α-cristobalite SiO2(101) with 4.9 single silanols per nm², band of the symmetric C-H stretch of CH3 bonded to two Al (one mode per cell) at the reacting site after the step O-SiMe3* + Al2Me6 → O-Al2Me5* + SiMe4 (earlier: SiMe3(NMe2) binds at O-H and loses NMe2 as HNMe2), 1.6 nm² cell / r2SCAN+rVV10 (remark: such values missed their lab check in r2SCAN+rVV10; the product may have lower forms) / harmonic wavenumber 2970 cm-1 / anharmonic wavenumber (Morse estimate) 2844 cm-1 / harmonic wavenumber with D in place of H 2115 cm-1